First-principles data

low-density amorphous structure of InGaZnO4 at 5.24 grams per cubic centimetre, O atom (bonded to 2 In, 1 Ga and 1 Zn at 1.85 to 2.25 Å), quenched structure 7, no defects / r²SCAN (remark: such values missed their lab check; a learned potential made the glass) / C_Q (e²qQ/h) of ¹⁷O: -1.98 MHz / EFG asymmetry parameter η: 0.44